{"formula": "bare monoclinic HfO2(001)", "case": "surface Hf atom (bonded to 6 O, and to N of the adsorbate; 1.0 Å below the adsorbate-free surface's top heavy atom) beside intact adsorbed N2H4, coverage 0.95 per nm²", "xc": "r2SCAN ΔSCF on r2SCAN+rVV10 geometries", "remark": "its lab check passed, but had no case like this; the surface is metastable, as it has a lower form; its calibration, in a metal, may not carry over; less sure for a transition metal in a compound", "Hf 4f7/2 binding energy (referenced to the vacuum level of the adsorbate-free surface, calibrated to one measured line) [eV]": 22.21}